Calculated properties

[DFT (r2SCAN)] hexagonal close-packed iridium, Ni on a lattice site, 1 in 36: N(E) within ~0.4 eV of EF = 1.141 states/eV per atom